First-principles data

## *NH2N → *NH2 + *N over W(110)
r2SCAN+rVV10//rev-vdW-DF2 results
remark: the same calculation in rev-vdW-DF2 missed its lab check
activation energy from the adsorbed reactant: 0.47 eV

## cyclo[C(CH2CH3)CH2CH2CH2CH]* + * → cyclo[C(CH2CH3)CH2CH2CHCH]* + H* on IrAl(110) (Al/Ir-terminated)
optB88-vdW//rev-vdW-DF2 results
remark: the same calculation in rev-vdW-DF2 missed its lab check
activation energy from the adsorbed reactant: 0.83 eV
saddle-point energy with respect to the gaseous reactant: -0.35 eV

## reaction Al(CH3)2(Cp)* → Al(CH3)(Cp)* + CH3* on Al-terminated γ-TiAl(110)
rev-vdW-DF2 results
remark: this method missed its lab check; the saddle has no imaginary mode on a rigid slab
activation energy from the adsorbed reactant: 0.00 eV
saddle-point energy with respect to the gaseous reactant: -1.13 eV

## the reaction HfHN* → HfN* + H* on Hf/N-terminated HfN(100)
RPBE//rev-vdW-DF2 results
remark: the program warned about an electronic state
activation energy from the adsorbed reactant: 0.81 eV

## splitting of chemisorbed AlH3F into adsorbed AlH2F and a hydrogen adatom on Al-terminated Al3Ta(110)
RPBE//rev-vdW-DF2 results
remark: only an estimate, as no saddle converged; the top lies below the separated reactants or products
activation energy from the adsorbed reactant: -0.07 eV

## the reaction SiCl* → Cl* + Si* on Si/Ti-terminated C54-TiSi2(131) (axes a < b < c)
RPBE//rev-vdW-DF2 results
remark: the saddle is mainly another motion than the bond's breaking
activation energy from the adsorbed reactant: 0.02 eV

## splitting of chemisorbed CH3CHC into adsorbed CH2CHC and a hydrogen adatom on Al-terminated RuAl(100)
rev-vdW-DF2 results
remark: this method missed its lab check
activation energy from the adsorbed reactant: 1.19 eV

## *CH3F → *CH3 + *F over Ir(211)
rev-vdW-DF2 results
remark: this method missed its lab check
activation energy from the adsorbed reactant: 1.12 eV
saddle-point energy with respect to the gaseous reactant: 0.79 eV

## the reaction Ru(C2H5)Cp(CO)2* → Ru(C2H4)Cp(CO)2* + H* on Ru(10-15)
r2SCAN+rVV10//rev-vdW-DF2 results
remark: the same calculation in rev-vdW-DF2 missed its lab check
activation energy from the adsorbed reactant: 1.19 eV
saddle-point energy with respect to the gaseous reactant: -2.82 eV

## scission of surface-bound CH2NCH2 into surface-bound CH2N and CH2 on the N/Ti termination of TiN(100)
rev-vdW-DF2 results
remark: this method missed its lab check
activation energy from the adsorbed reactant: 1.87 eV

## splitting of chemisorbed CH3Cl into adsorbed CH3 and a chlorine adatom on Al-terminated Al3Ti(110)
RPBE//rev-vdW-DF2 results
activation energy from the adsorbed reactant: 0.88 eV
saddle-point energy with respect to the gaseous reactant: 0.93 eV

## the reaction AlF* → Al* + F* on Mo(111)
r2SCAN+rVV10//rev-vdW-DF2 results
remark: the same calculation in rev-vdW-DF2 missed its lab check
activation energy from the adsorbed reactant: 0.46 eV
saddle-point energy with respect to the gaseous reactant: -3.27 eV